Calculated properties

* ML SiS (structure type: SnS), homogeneous ferroelectric switching, lattice constants fixed, s the path length over all atoms: r2SCAN+rVV10 (remark: not checked against measurements) polar displacement of the metals along the armchair axis at s = 0.29 Å 0.73 Å, polar displacement of the metals along the armchair axis at s = 0.59 Å 0.58 Å, polar displacement of the metals along the armchair axis at s = 0.96 Å 0.34 Å, polar displacement of the metals along the armchair axis at s = 1.65 Å 0.01 Å, polar displacement of the metals along the armchair axis at s = 2.25 Å 0.00 Å